- SnSi11 in Cm, under an applied pressure of 4 GPa: MACE-MPA-0 (machine-learned potential) volume 21.9 Å³ per atom
- Co2YLaO6 in P-3m1: SevenNet-l3i5 (machine-learned potential) (remark: not the ground state) volume 13.6 Å³ per atom
- ScInN2 in C2/m, +1.6% biaxial strain in the (001) plane: PET-MAD-S 1.6 (machine-learned potential) volume 12.2 Å³ per atom
- ThCr2Si2-type Co2PrSi2: DFT (PBE) volume 15.3 Å³ per atom